Q: What does vdW-DF3-opt2 give for trigonal PbGe$_4$S$_5$ [P3m1, #156]?
A: The density is 5.02 g/cm³ and the energy above competing phases is 67 meV/atom.

Q: What does r2SCAN+rVV10 give for CaY2Ge2Te2 [R-3m]?
A: The density is 5.53 g/cm³, the energy above competing phases is 74 meV/atom, the cohesive energy is 4.73 eV/atom and the states at Fermi level is 0.28 per eV per atom.

Task: estimate the r2SCAN+rVV10 result for monoclinic BaCuBr$_3$ [Cc, #9].
Answer: density 4.93 g/cm³, energy above competing phases 51 meV/atom and cohesive energy 3.79 eV/atom

Q: What does DFT-r2SCAN give for Li2BeGeO4 [Pc]?
A: The density is 3.55 g/cm³, the energy above competing phases is -26 meV/atom and the cohesive energy is 5.14 eV/atom.

Task: estimate the DFT-r2SCAN result for 3C-BaOsO$_3$.
Answer: density 9.55 g/cm³, energy above competing phases 92 meV/atom, cohesive energy 5.64 eV/atom and states at Fermi level 0.20 per eV per atom

Q: What does DFT-r2SCAN give for trigonal PbTe$_2$ [P3m1, #156]?
A: The density is 7.38 g/cm³, the energy above competing phases is 63 meV/atom and the cohesive energy is 2.73 eV/atom.

Q: What does DFT-r2SCAN give for tetragonal KSrTaO$_4$ [P4/nmm, #129]?
A: The density is 5.91 g/cm³, the energy above competing phases is -1 meV/atom and the cohesive energy is 6.14 eV/atom.

Task: estimate the r2SCAN+rVV10 result for rhombohedral K$_4$PtTe$_2$ [R-3m, #166].
Answer: density 3.77 g/cm³, energy above competing phases 107 meV/atom and cohesive energy 3.04 eV/atom

Q: What does DFT-r2SCAN give for trigonal ScH (scandium monohydride) [P-3m1, #164]?
A: The density is 2.89 g/cm³, the energy above competing phases is 26 meV/atom, the cohesive energy is 3.72 eV/atom and the states at Fermi level is 0.31 per eV per atom.

Q: What does DFT-r2SCAN give for dirhodium trioxide(II)?
A: The density is 8.31 g/cm³, the energy above competing phases is -33 meV/atom and the cohesive energy is 4.77 eV/atom.
Experimentally, Rh2O3 (Pbcn) has a density of 8.35 g/cm³ (high-pressure orthorhombic, X-ray density).

Task: estimate the DFT-r2SCAN result for Ag3PO4 [P-43n].
Answer: density 6.38 g/cm³, energy above competing phases 12 meV/atom and cohesive energy 4.14 eV/atom
When it is measured, the density is 6.37 g/cm³ (cubic, 298 K).

Task: estimate the DFT-r2SCAN result for cubic LiRh$_2$Ge [Fm-3m, #225].
Answer: density 9.42 g/cm³, energy above competing phases -200 meV/atom, cohesive energy 4.76 eV/atom and states at Fermi level 0.25 per eV per atom

Q: What does optB86b-vdW give for Ta2TcSbS6 [C2/m] (no spin)?
A: The density is 6.41 g/cm³ and the states at Fermi level is 0.006 per eV per atom.

Task: estimate the r2SCAN+rVV10 result for SbAsO3 [Pna21].
Answer: density 4.85 g/cm³, energy above competing phases 25 meV/atom and cohesive energy 4.25 eV/atom

Task: estimate the r2SCAN+D4 result for tetragonal SbOF$_3$ [P4$_2$/mnm, #136].
Answer: density 4.85 g/cm³ and energy above competing phases 46 meV/atom

Task: estimate the DFT-PBEsol result for tetragonal Zr$_3$MoSb$_2$ [P-4m2, #115].
Answer: density 8.21 g/cm³ and states at Fermi level 0.53 per eV per atom

Q: What does DFT-r2SCAN give for rhombohedral Ca$_2$Pd$_3$Ge [R-3m, #166]?
A: The density is 6.99 g/cm³, the energy above competing phases is -17 meV/atom, the cohesive energy is 4.20 eV/atom and the states at Fermi level is 0.27 per eV per atom.

Task: estimate the DFT-r2SCAN result for triclinic CsSb(CO$_3$)F$_2$ [P-1, #2].
Answer: density 3.84 g/cm³, energy above competing phases -4 meV/atom and cohesive energy 4.65 eV/atom

Q: What does r2SCAN+rVV10 give for monoclinic InCl$_3$ (indium trichloride) [C2/m, #12]?
A: The density is 3.49 g/cm³, the energy above competing phases is -353 meV/atom and the cohesive energy is 3.11 eV/atom.
Experiment gives it a density of 3.46 g/cm³ (298 K) and a cohesive energy of 2.92 eV per atom (heats of formation).

Q: What does r2SCAN+rVV10 give for TbOBr [P4/nmm]?
A: The density is 7.02 g/cm³ and the energy above competing phases is -125 meV/atom.

Q: What does DFT-r2SCAN give for Li8Tc [R-3]?
A: The density is 1.56 g/cm³, the energy above competing phases is 258 meV/atom, the cohesive energy is 1.84 eV/atom and the states at Fermi level is 0.24 per eV per atom.

Q: What does rev-vdW-DF2 give for hexagonal Sc$_2$O$_2$S (scandium oxysulphide) [P6$_3$/mmc, #194]?
A: The density is 3.80 g/cm³ and the energy above competing phases is -45 meV/atom.

Q: What does DFT-PBEsol give for rhombohedral SrAl$_6$Si$_4$ [R-3c, #167]?
A: The density is 3.02 g/cm³ and the states at Fermi level is 0.51 per eV per atom.

Q: What does DFT-r2SCAN give for monoclinic LiCu$_2$TaO$_4$ [C2/c, #15]?
A: The density is 6.74 g/cm³, the energy above competing phases is 52 meV/atom and the cohesive energy is 5.55 eV/atom.